{"compound": "BCRb", "space_group": "P6_3/mmc", "method": "DFT-r2SCAN", "formation enthalpy [eV atom⁻¹]": 0.3}
{"compound": "Cd4SSe2Te", "space_group": "Amm2", "method": "DFT-r2SCAN", "formation enthalpy [eV atom⁻¹]": -0.7}
{"compound": "titanium niobium silicide (TiNb3Si8)", "space_group": "Cm", "method": "MACE-MPA-0 (machine-learned potential)", "formation enthalpy [eV atom⁻¹]": -0.5}
{"compound": "hexagonal Na3P", "space_group": "P63/mmc", "method": "DFT-HSE06", "formation enthalpy [eV atom⁻¹]": -0.4, "lab value": "formation enthalpy = -32 kcal/mol, or -0.347 eV/atom (Na3As type)"}
{"compound": "Ag2K2SeTe", "space_group": "P-6m2", "method": "AM05", "formation enthalpy [eV atom⁻¹]": -0.6}
{"compound": "tantalum vanadium carbide (TaV3C4)", "space_group": "Pm-3m", "method": "DFT-r2SCAN", "formation enthalpy [eV atom⁻¹]": -0.6}
{"compound": "lanthanum rhodium gallium germanide (LaRh2GaGe)", "space_group": "I4mm", "method": "DFT-r2SCAN", "formation enthalpy [eV atom⁻¹]": -1.0}
{"compound": "vanadium titanium selenide (VTi2Se6)", "space_group": "R-3", "method": "DFT (LDA)", "remark": "doubtful: it includes the strain energy of another functional's geometry", "formation enthalpy [eV atom⁻¹]": -1.0}